Q: What does DFT-PBEsol give for monoclinic Cd3PbS2Te2 [Pm]?
A: The formation energy is -0.34 eV per atom.

Q: What does WC give for tetragonal AlInN2Ti6 [P4/mmm] (remark: doubtful: it includes the strain energy of another functional's geometry)?
A: The formation energy is -1.12 eV per atom.

Task: estimate the rev-vdW-DF2 result for monoclinic Cl2O2Pb2Zn [C2/m].
Answer: formation energy -1.41 eV per atom

Task: estimate the DFT (LDA) result for VNb2Si2C5 [P3m1] (remark: doubtful: it includes the strain energy of another functional's geometry).
Answer: formation energy 0.14 eV per atom

Task: estimate the GAM result for Cu2CaGeTe4 [Aem2] (remark: doubtful: it includes the strain energy of another functional's geometry).
Answer: formation energy -0.16 eV per atom

Q: What does DFT-r2SCAN give for rhombohedral Ag2Cl6Hf [R-3] (remark: doubtful: it includes the strain energy of another functional's geometry)?
A: The formation energy is -1.46 eV per atom.

Task: estimate the DFT-PBEsol result for tetragonal Au2Br5K3 [I4/mmm].
Answer: formation energy -0.96 eV per atom

Q: What does DFT-r2SCAN give for CsAcTe2 [P63/mmc]?
A: The formation energy is -1.80 eV per atom.

Q: What does DFT-r2SCAN give for tetragonal Ir2Ti [I41/amd]?
A: The formation energy is -0.87 eV per atom.

Task: estimate the DFT-PBEsol result for rhombohedral Mo6Ta [R-3m].
Answer: formation energy -0.07 eV per atom

Q: What does DFT-r2SCAN give for RbMnBiCl6 [P312]?
A: The formation energy is -1.58 eV per atom.

Q: What does DFT-HSE06 give for Sb3Se4 [P63/m]?
A: The formation energy is -0.04 eV per atom.

Task: estimate the PET-MAD-S 1.6 (machine-learned potential) result for cubic Cs3F6Rh [Fm-3m].
Answer: formation energy -2.62 eV per atom

Q: What does DFT-PBEsol give for triclinic C12H16Cl2AuN4O2 [P-1] (remark: doubtful: it includes the strain energy of another functional's geometry)?
A: The formation energy is -0.19 eV per atom.

Q: What does DFT-PBEsol give for tetragonal Bi2OSeSr5 [P4/mmm]?
A: The formation energy is -1.61 eV per atom.

Q: What does DFT-PBEsol give for Nb3MoC4 [I4/mmm]?
A: The formation energy is -0.45 eV per atom.

Q: What does DFT (LDA) give for trigonal CrMo2N4Nb [P3m1] (P3m1 atomic arrangement with 4% mixed pairs) (remark: doubtful: it includes the strain energy of another functional's geometry)?
A: The formation energy is -0.97 eV per atom.

Q: What does PET-MAD-S 1.6 (machine-learned potential) give for HgZn5S5Se [P3m1]?
A: The formation energy is -0.84 eV per atom.

Q: What does HSE06+D3(BJ) give for trigonal S2Se2Te2Ti3 [P3m1] (remark: doubtful: it includes the strain energy of another functional's geometry)?
A: The formation energy is -1.01 eV per atom.

Q: What does BEEF-vdW give for hexagonal AuBiCa [P63/mmc]?
A: The formation energy is -0.60 eV per atom.

Task: estimate the SevenNet-l3i5 (machine-learned potential) result for rhombohedral Cs3F4In [R3m].
Answer: formation energy -2.49 eV per atom

Q: What does PET-OMAD-S (machine-learned potential) give for triclinic AgI6Na [P-1]?
A: The formation energy is -0.50 eV per atom.

Task: estimate the DFT (LDA) result for hexagonal B6CrNb2 [P6/mmm].
Answer: formation energy -0.64 eV per atom

Task: estimate the rVV10 result for hexagonal Al2Cu3Ta [P63/mmc] (remark: doubtful: it includes the strain energy of another functional's geometry).
Answer: formation energy -0.12 eV per atom

Q: What does r²SCAN+D3(BJ) give for orthorhombic BrH3Sn [Pmn21]?
A: The formation energy is -0.09 eV per atom.

Q: What does DFT (LDA) give for Zr5S4Se6 [C2/m] (remark: doubtful: it includes the strain energy of another functional's geometry)?
A: The formation energy is -1.58 eV per atom.

Q: What does PET-MAD-S 1.6 (machine-learned potential) give for rhombohedral CdPb4S3Se2 [R3m]?
A: The formation energy is -0.69 eV per atom.

Q: What does DFT-HSE06 give for MnAl6Si2 [P-62m]?
A: The formation energy is 0.14 eV per atom.

Task: estimate the MS1 result for tetragonal AsBi2Ga5Sb2 [I-4m2].
Answer: formation energy -0.09 eV per atom

Task: estimate the SevenNet-0 (machine-learned potential) result for monoclinic Fe5Pt3 [C2/m].
Answer: formation energy -0.16 eV per atom

Q: What does MACE-MPA-0 (machine-learned potential) give for orthorhombic AgIn2Ni2Pd [Amm2]?
A: The formation energy is -0.07 eV per atom.

Q: What does r²SCAN+D3(BJ) give for rhombohedral Mg2N [R-3m]?
A: The formation energy is -0.65 eV per atom.